Simulation summary

Compound & Symmetry & Case & Functional & Remark & Result \\
\hline
V$_{2}$AlC (vanadium aluminum carbide) & P6$_{3}$/mmc & germanium-for-aluminum substitution & RPBE on r2SCAN geometries & not checked against measurements & solution energy (against bulk Ge and bulk Al) 0.15 eV \\
TiSi (titanium monosilicide) & Pnma & beryllium-for-titanium substitution & RPBE on r2SCAN geometries & not checked against measurements & solution energy (against bulk Be and bulk Ti) 3.15 eV \\
MoC (molybdenum monocarbide) & P-6m2 & sodium-for-molybdenum substitution, chemical potentials bounded by the elemental phases or spontaneous vacancy formation, competing compounds not considered & optB86b-vdW on r2SCAN geometries & not checked against measurements & solution energy (Mo-rich, Na from bulk Na) 5.81 eV; solution energy (C-rich, Na from bulk Na) 5.36 eV \\
an extra Co atom in amorphous Si4O5N2 & - & charge -1, Fermi level at mid-gap, mean over cells' lowest sites & PBEsol on r2SCAN geometries & not checked against measurements; a learned potential made the glass & solution energy (against bulk Co) 3.60 eV; solution energy (against a free Co atom) -2.22 eV \\
gallium interstitial in amorphous La$_{2}$Si$_{2}$O$_{7}$ & - & charge q = +2, E$_{F}$ − E$_{VBM}$ = E$_{g}$/2, mean of the per-cell minimum-energy sites & r2SCAN & not checked against measurements; a learned potential made the glass & solution energy (against bulk Ga) 0.53 eV; solution energy (against a free Ga atom) -2.31 eV \\
non-crystalline HfO$_{2}$ & - & one triplet O2 molecule, most stable location in one simulation box, center-to-nearest-atom distance in undisturbed glass: 1.98 Å, shortest O···O contact: 2.16 Å & PBE0-D3(BJ) on r2SCAN+rVV10 geometries & not checked against measurements; a learned potential made the glass; the search can miss sites where the gas takes an electron or reacts; the gas is partly an ion, which semilocal DFT favours; some of the gas's spin passes to the glass & solution energy (from the free gas, negative if bound) 1.76 eV \\
MoSi$_{2}$ (molybdenum disilicide) & I4/mmm & osmium-for-molybdenum substitution & PBEsol on r2SCAN geometries & not checked against measurements; may not be converged with the cell's size & solution energy (against bulk Os and bulk Mo) 0.87 eV \\
Ti2AlN & P63/mmc & V on Ti's site & optB86b-vdW on r2SCAN geometries & not checked against measurements & solution energy (against bulk V and bulk Ti) 0.82 eV \\